{"compound": "Hf4N3", "space_group": "R3m", "system": "dilute Ta solute", "method": "r2SCAN", "Ta solution enthalpy [eV]": 0.16, "E_sol(Ta) at the solubility limit [eV]": 0.16, "Ta impurity relaxation volume Ω_rel [Å^3]": -2.8}
{"compound": "Co3Pd", "space_group": "P63/mmc", "system": "dilute Ta solute", "method": "r2SCAN", "Ta solution enthalpy [eV]": -0.16, "E_sol(Ta) at the solubility limit [eV]": 2.50, "Ta impurity relaxation volume Ω_rel [Å^3]": 7.1}
{"compound": "ordered Hf0.5Zr1.5N", "space_group": "P-3m1", "system": "dilute Ta dopant", "method": "r2SCAN", "Ta solution enthalpy [eV]": 0.48, "E_sol(Ta) at the solubility limit [eV]": 0.48, "Ta impurity relaxation volume Ω_rel [Å^3]": -4.3}
{"compound": "HfZr2N3", "space_group": "P-3m1", "system": "dilute Ta dopant", "method": "r2SCAN", "Ta solution enthalpy [eV]": -0.97, "E_sol(Ta) at the solubility limit [eV]": 0.55, "Ta impurity relaxation volume Ω_rel [Å^3]": -2.3}
{"compound": "Zr2CN", "space_group": "R-3m", "system": "dilute Ta dopant", "method": "r2SCAN", "Ta solution enthalpy [eV]": -0.93, "E_sol(Ta) at the solubility limit [eV]": 0.50, "Ta impurity relaxation volume Ω_rel [Å^3]": -3.8}
{"compound": "Ti2WRh9", "space_group": "R3m", "system": "dilute Ta dopant", "method": "r2SCAN", "Ta solution enthalpy [eV]": -2.51, "E_sol(Ta) at the solubility limit [eV]": 0.02, "Ta impurity relaxation volume Ω_rel [Å^3]": 1.9}
{"compound": "Zr4C3", "space_group": "C2/m", "system": "dilute Ta dopant", "method": "r2SCAN", "Ta solution enthalpy [eV]": -0.02, "E_sol(Ta) at the solubility limit [eV]": 0.08, "Ta impurity relaxation volume Ω_rel [Å^3]": -4.2}
{"compound": "β-ZrSi", "system": "dilute Ta dopant", "method": "r2SCAN", "Ta solution enthalpy [eV]": -0.71, "E_sol(Ta) at the solubility limit [eV]": 0.59, "Ta impurity relaxation volume Ω_rel [Å^3]": -6.1}
{"compound": "ordered W0.875Mo0.125", "space_group": "R-3m", "system": "dilute Ta dopant", "method": "r2SCAN", "Ta solution enthalpy [eV]": -0.53, "E_sol(Ta) at the solubility limit [eV]": 0.05, "Ta impurity relaxation volume Ω_rel [Å^3]": 1.9}
{"compound": "Ti8N5", "space_group": "P-4m2", "system": "dilute Ta dopant", "method": "r2SCAN", "Ta solution enthalpy [eV]": 0.40, "E_sol(Ta) at the solubility limit [eV]": 0.40, "Ta impurity relaxation volume Ω_rel [Å^3]": 1.4}
{"compound": "Zr5TiN6", "space_group": "C2/m", "system": "dilute Ta dopant", "method": "r2SCAN", "Ta solution enthalpy [eV]": -1.35, "E_sol(Ta) at the solubility limit [eV]": 0.34, "Ta impurity relaxation volume Ω_rel [Å^3]": 1.3}